DFT results

The etch step (*Ge)(*Si)SiCl2 + Cl2(g) → (*Ge)SiCl3 + *SiCl (Cl2 breaking the Si-Si back bond; once the site has reacted with 1 Cl2; Ge in place of one of the site's Si neighbours) on chlorine-passivated Si(100)-2×1 surface with one chlorine atom on each dimer atom (1.18 nm² supercell) was studied in r²SCAN+rVV10 (remark: includes the strain of a crowded layer), where its zero-point energy difference, product minus isolated reactants equals 0.07 eV. Within r²SCAN+rVV10, the etch step (*GeCl)(*Si)2SiCl + H(g) → (*Si)2SiHCl + *GeCl• (H• breaking the Si-Ge dimer bond, from the Si side) on Si0.5Ge0.5(100)-(2×1), with one Cl on each dimer atom (before the step the site Si has bonds of 2.05 (to Cl), 2.35 and 2.36 (to Si) and 2.47 Å (to Ge), 1.22 nm² slab cell) (remark: one random arrangement of the alloy) is found to have a difference in zero-point vibrational energy between the product and the separated reactants of 0.21 eV.